Computed values

monoclinic Nb2Cr2C3 [C2/m] by isotropic Eliashberg theory in PBEsol => superconducting temperature by isotropic Eliashberg theory 0.8 K